crystal; space group; system; method; remark; result
tetragonal ZnMg5O6; P4/mmm; neutral Zn-on-Mg antisite defect (Zn_Mg) (site 3 of 3), 48-atom cell, from the pure elements; DFT-LDA; doubtful: it includes the strain energy of another functional's geometry; formation energy E_f 3.0 eV
CeCoGe3; I4mm; Zr substituting for Ce, 1 in 5; DFT (PBEsol); -; density of states within about 0.4 eV of the Fermi energy 1.765 states/eV per atom
tetragonal Ga10PdSr2; I4/mmm; (101)-oriented surface, 12.9 Å film; SG4; doubtful: it includes the strain energy of another functional's geometry; surface formation energy 1.0 J m-2
CuRbC₂; P4₂/mmc; K incorporated on the Rb sublattice, 1 in 8; MACE-MPA-0 (machine-learned potential); -; substitution energy 0.0 eV
monoclinic Ga2In2SSe3; Pm; neutral Ga-site vacancy (V_Ga) (next to 1 Ga, 2 S and 1 Se), 32-atom cell, from the pure elements; rVV10; doubtful; formation energy E_f 2.4 eV
tetragonal Ni4CaSi6; I-42m; (001)-oriented surface, 4.2 Å film; PBEsol+DMFT; -; "maximum long-time d-shell magnetic moment in the paramagnetic phase 0.039 Bohr magnetons; largest instantaneous d-electron local moment 0.948 Bohr magnetons; mass enhancement m*/m 1.113"
monoclinic Sn6Ge14As; Cm; close pair; hybrid DFT (HSE06); doubtful: it includes the strain energy of another functional's geometry; pair binding energy (negative = bound) 0.045 eV
rhombohedral Al2VB2O7; R32; W on the vanadium site (W_V), 1 in 4; DFT (r2SCAN); -; "total magnetization of the cell 11 Bohr magnetons; max. atomic spin moment ms 2.449 Bohr magnetons"
tetragonal InAgAuPd; P42/mmc; -; DFT (r2SCAN); -; "unit-cell edge length a 4.149 Å; unit cell dimension c 8.100 Å"
monoclinic InAlSc2N4; Pm; -; DFT (r2SCAN); -; V/N 14 Å³ per atom
rock-salt TaC; -; Ir on the Ta site (Ir_Ta), 1 in 16; PET-OMat-S (machine-learned potential); -; substitution energy 4.1 eV
monoclinic TaFeSr2O6; P21/c; -; hybrid DFT (HSE06); not the ground state; "unit-cell edge length a 5.622 Å; b-axis lattice constant 5.606 Å; unit cell dimension c 9.709 Å; density 6.763 g/cc; average nearest-neighbor distance 2.097 Å; conventional-cell β 125.4 deg"
monoclinic AlAg2; C2/m; (100)-oriented surface, 9.9 Å film; EAM (force field); -; surface formation energy 1.1 J m-2
tetragonal AuCuLaGe2; I-4m2; (100)-oriented surface, 4.3 Å film; r2SCAN+rVV10+SOC; -; density of states within about 0.2 eV of the Fermi energy 0.332 states/eV per atom
orthorhombic Pd5V; Cmmm; (010)-oriented surface, 17.1 Å film; DFT (PBEsol); -; net magnetization 0.1 Bohr magnetons per atom
In2SbSe; P4/mmm; (110) surface, 8.9 Å film; BEEF-vdW; doubtful; work function φ 4.5 eV
monoclinic Al5In3PAs7; Cm; Si on the Al site (Si_Al) (site 2 of 5), 1 in 15; hybrid DFT (HSE06); -; theoretical E_gap (HOMO-LUMO) 0.000 eV
monoclinic MnNa2GeO4; Pc; Fe on the Mn site (Fe_Mn), 1 in 4; DD-r2SCANH; doubtful; theoretical largest gap near EF 3.114 eV
cubic Cr4MoNb; F-43m; -; DFT (PBEsol); -; density of states within about 0.4 eV of the Fermi energy 1.290 states/eV per atom
monoclinic HfSTe; P21/m; isolated sheet, 1 layer; rev-vdW-DF2; -; work function φ 5.1 eV
monoclinic RuSr2NaO6; P21/c; neutral Na-on-Ru antisite defect (Na_Ru), 40-atom cell; DFT (r2SCAN); -; theoretical E_gap (HOMO-LUMO) 0.000 eV
tetragonal Cu2RhMg; P4/mmm; neutral H interstitial (H_i), 32-atom cell, from the pure elements; DFT-LDA; doubtful: it includes the strain energy of another functional's geometry; formation energy E_f -0.9 eV
Y4C2Te; P21/m; -; v2-sregTM; -; density of states within about 0.4 eV of the Fermi energy 0.500 states/eV per atom
orthorhombic VMo2ZrS8; Imm2; -; BEEF-vdW; -; "density of states within about 0.4 eV of the Fermi energy 0.237 states/eV per atom; spin polarisation near the Fermi level 49.04 %; max. atomic spin moment ms 0.914 Bohr magnetons"